DFT results

Crystal & Space group & Theory & Result \\
\hline
CuPt-ordered Ga₀.₅Al₀.₅As & R3m, No. 160 & HSE06 & minimum vertical separation between the two lowest conduction bands near the CBM (HSE06, up to 5 eV) 0.94 eV \\
Cu2MgGeTe4 & I-42m & AMSET without the carriers' screening of phonons (r2SCAN's bands fitted to HSE06's, with spin-orbit coupling) & n-type Seebeck coefficient S (10¹⁹ cm⁻³, 900 K, AMSET) -357 uV/K; polar optical phonon scattering rate of electrons in the pure crystal at 900 K 38.7 per ps \\
Na₂GeS₃ & P2₁/c, No. 14 & r2SCAN & elastic shear modulus 13 GPa; E-modulus 32 GPa \\
Cu2ZnGeTe2S2 & C2 & r2SCAN & static dielectric constant ε0 14.3 \\